DFT results

GGA-PBEsol predicts that CoPd3 in Pm-3m has a mean spin polarisation of a current that phonons alone scatter of 77 %, a largest spin polarisation along any direction of a current that phonons alone scatter of 77 %, a size of the mean spin polarisation of a current that phonons alone scatter of 77 % and a phonon-limited resistivity at 300 K along the best direction of 4.04 μΩ cm.
r²SCAN+rVV10 predicts that mercury indium sulfide thiospinel has a calculated band gap of 0.98 eV. Measurements on it find a band gap of 2.0 eV (spinel).
r²SCAN+rVV10 gives CuAl2AsSe2 in I-4m2 a lattice thermal conductivity in its best direction at 300 K by the Boltzmann equation in r2SCAN of 10.83 W/(m K).
r²SCAN predicts that antiperovskite Sr3PbO in Pm-3m has a shear modulus of 39 GPa and a Young's modulus of 91 GPa.